Simulation summary

Formula & Symmetry & System & Theory & Remark & Result \\
\hline
AgAuCu3In & P3m1 & - & HISS & - & calculated band gap 0.00 eV \\
orthorhombic Ru$_2$NiSn$_3$ & Cmmm & lattice fixed to that of Fe$_2$NiSn$_3$ & PBEsol & doubtful & spin polarisation near the Fermi level -7.70 % \\
cubic RuAl$_2$ & Fm$\bar{3}$m & - & r²SCAN & - & formation energy -0.37 eV/atom \\
orthorhombic ordered CdS$_{0.5}$Se$_{0.25}$Te$_{0.25}$ & Pmm2 & - & HSE06 & - & calculated band gap 1.39 eV \\
trigonal WTi$_2$S$_2$Te$_4$ & P3m1 & - & HSE06+D3(BJ) & - & calculated band gap 0.00 eV \\
orthorhombic LaLu$_2$TaO$_7$ & Cmcm & (001) plane strained biaxially by +0.75% & r²SCAN & - & longest distance from Ta to its first shell of neighbours 1.998 Å; strain normal to the (001) plane -0.493 % \\
Pt2S3Te & P3m1 & - & vdW-DF3-opt2 & - & density of states within about 0.2 eV of the Fermi level 0.284 states/eV per atom \\
orthorhombic Cs$_3$RbOI$_2$ & Immm & (001) plane strained biaxially by +2% & HSE06 & - & longest distance from Rb to its first shell of neighbours 2.925 Å; strain normal to the (001) plane -1.089 % \\